Computed values

[r2SCAN molecular dynamics] reconstructed β-Si3N4(0001) surface, free of adsorbates, one impact of a neutral 25 eV Cl atom, normal incidence, impact line 1.78 Å from a N atom 0.8 Å below the top and 0.46 Å from a Si atom 1.9 Å below the top, slab at 0 K (remark: one trajectory, not a mean): maximum depth d_max of Cl below the topmost host atom (negative above it) = 0.71 Å, shortest distance reached between the projectile and any nitrogen atom = 1.93 Å, shortest distance reached between the projectile and any silicon atom = 1.48 Å, peak recoil kinetic energy of any single Si atom in the slab = 9.02 eV, peak recoil kinetic energy of any single N atom in the slab = 5.20 eV
[r2SCAN molecular dynamics] free monolayer of h-BN, one impact of a neutral 25 eV Cl atom, incident along the normal, on a line that passes 0.71 Å from B at the top and 0.73 Å from N at the top, slab at 0 K (remark: one trajectory, not a mean): maximum depth d_max of Cl below the topmost host atom (negative above it) = -0.18 Å, shortest distance reached between the projectile and any boron atom = 1.38 Å, shortest distance reached between the projectile and any nitrogen atom = 1.53 Å, peak recoil kinetic energy of any single B atom in the slab = 4.71 eV, peak recoil kinetic energy of any single N atom in the slab = 8.45 eV